We ran r²SCAN on r²SCAN+rVV10 geometries on an unsupported (101) nanosheet comprising 8 cationic layers of orthorhombic Pca21-Hf₀.₅Zr₀.₅O₂ (polar axis: c, ordering: alternate Hf/Zr planes, surface substitution: O → 2 F, count on each face: 2 per 37 Å² cell) (remark: not checked against measurements; it may have no barrier to the lower form; only metastable) and found that its vacuum level difference between the polar faces (positive minus negative) is -1.03 eV.
When the Ta(CH₃O)₄(HCHO) + NH₃ abstraction channel of the gas-phase Ta(CH₃O)₅ + NH₂ reaction is calculated with r²SCAN-D4//ωB97X-D3(BJ) (remark: the same calculation in ωB97M-V missed its lab check on transition metals' reaction enthalpies), the heat of reaction ΔH at 298 K is -60.3 kJ/mol.
We ran DFT-r2SCAN on Sn-doped Σ3 (112)[11̄0] symmetric tilt grain boundary of fcc Ir (Γ = 1/0.72 atoms/nm²) (remark: not checked against measurements) and found that its surface segregation energy from a substitutional site in bulk Ir, solute left at its as-cleaved site (negative if bound) is -2.82 eV.
We ran DFT-r2SCAN on the Mg–P complex (MgIn–PIn) in InP (charge 0, C1 symmetry, local vibrational mode: the highest of 12 found about its light atoms) (remark: further local modes may be missing) and found that its mode kinetic energy fraction on the defect P is 0.53, its modal kinetic energy fraction (one P at 2.25 Å from the defect P) is 0.27, its modal kinetic energy fraction (one P at 2.30 Å from the defect P) is 0.07, its modal kinetic energy fraction (one P at 2.31 Å from the defect P) is 0.05 and its angle of the mode eigenvector to a ⟨111⟩ axis at the defect's phosphorus atom is 15 °.